{"formula": "HeCu₄₈Ge₁₈", "sg": "P1", "case": "nonmagnetic calculation", "xc": "DFT (r2SCAN)", "atomic volume [Å3/atom]": 13}
{"formula": "Pm2Ni", "sg": "C2/m", "xc": "DFT (r2SCAN)", "atomic volume [Å3/atom]": 26}
{"formula": "dihafnium sulfide (Hf₂S)", "sg": "P6₃/mmc", "xc": "DFT (r2SCAN)", "atomic volume [Å3/atom]": 19}
{"formula": "hafnium tantalum boride (HfTaB₂)", "sg": "Pmmn", "case": "nonmagnetic calculation", "xc": "DFT (r2SCAN)", "atomic volume [Å3/atom]": 12}
{"formula": "gadolinium gallium germanide (GdGaGe)", "sg": "I4₁md", "xc": "DFT (r2SCAN)", "atomic volume [Å3/atom]": 21}
{"formula": "NdIr3Si2", "sg": "Imma", "xc": "DFT (r2SCAN)", "atomic volume [Å3/atom]": 16}
{"formula": "Sc-Ni-Al compound Sc₃Ni₂Al₄", "sg": "P6̄", "xc": "DFT (r2SCAN)", "atomic volume [Å3/atom]": 17}
{"formula": "SrSiTeO6", "sg": "P312", "xc": "r2SCAN+rVV10", "atomic volume [Å3/atom]": 13}